DFT results

Ga2Al2As3Sb in Cm, #8 | HSE | calculated largest energy gap near the Fermi level 0.820 eV | calculated HOMO-LUMO gap 0.820 eV
KMnF3 in P21/m, #11, (001) slab, film thickness 8.8 Å | HSE (remark: not the ground state) | electron affinity 1.84 eV
La3Ga2Ge4, (001) film, about 8 Å thick (on the ordered crystal's own axes), with Sn for the outermost Ga | GGA-PBEsol | work function Φ 3.89 eV
Y3Cu4Si2 in C2/m, #12 | HISS | calculated E_gap 0.00 eV
Cr3Si-type Ti3Pt, substitutional Ca on the Pt site (Ca_{Pt}), 1 out of 8 | SOGGA | mean density of states in a window of roughly ±0.4 eV centred on E_F 1.192 states/eV per atom
HMnNiO3 in Cmc21, #36 | GW (G0W0@r2SCAN) | calculated largest energy gap near the Fermi level 3.344 eV | calculated HOMO-LUMO gap 3.344 eV
T′-La2CuO4 in I4/mmm, #139, substitutional Cd on the La site (Cd_{La}), 1 out of 10 | r2SCAN+SOC | mean density of states in a window of roughly ±0.4 eV centred on E_F 0.433 states/eV per atom
La3Pd3Ge in Imm2, #44, (010) slab, film thickness 10.8 Å | r2SCAN+SOC | work function Φ 3.18 eV
Cs2Ni3S4 in P63/mmc, #194, substitutional Bi on the Ni site (Bi_{Ni}), 1 out of 12 | DD-r2SCANH (remark: doubtful: the run may have ended in a false, metastable or unconverged electronic or spin state) | calculated largest energy gap near the Fermi level 0.823 eV | total spin magnetic moment of the cell 0.000 Bohr magnetons | maximum local spin moment 0.000 Bohr magnetons
ScPt4Al3 in R-3m, #166 | MACE-MPA-0 (machine-learned potential) | lowest zone-centre optic mode frequency (negative when imaginary) 53.56 cm-1
NiCu2Zn3 in P-3m1, #164, (10-10) slab, film thickness 10.6 Å | GGA-PBEsol (remark: doubtful) | mean density of states in a window of roughly ±0.2 eV centred on E_F 0.384 states/eV per atom
MgCuAs, (11-20)-oriented film, about 8 Å thick, orientation given in the ordered crystal's axes, with mercury in place of the outermost magnesium | GGA-PBEsol | calculated E_gap 0.21 eV
Mg12Zn2In3Ga in P-6 | HSE | calculated E_gap 0.00 eV
CaAgGe2 in P21/m, #11, (010) slab, film thickness 6.4 Å | GGA-PBEsol | mean density of states in a window of roughly ±0.2 eV centred on E_F 0.344 states/eV per atom
Ca3VN3 in Cmcm, #63, (001) slab, film thickness 5.0 Å | HISS | calculated E_gap 1.78 eV
SrPd4Bi2 in P42/mnm, #136, (001) slab, film thickness 10.9 Å | HSE | mean density of states in a window of roughly ±0.2 eV centred on E_F 0.431 states/eV per atom